crystal; symmetry; system; functional; electronic DOS in a window of about ±0.4 eV centered on the Fermi energy [states/eV per atom]
CaZn2Al2; I4/mmm; neutral Ca-on-Al antisite, 25-atom cell; vdW-DF2; 0.376
Co2Ni2Ge3Si5; Cm; -; optB88-vdW; 0.251
Au4AgCu2; Pbam; substitutional lithium on the gold site (12-fold site), 1 in every 16 substituted; r2SCAN; 0.277
Ba2SrGe6; Immm; substitutional tantalum on the strontium site, 1 in every 4 substituted; PBEsol; 0.315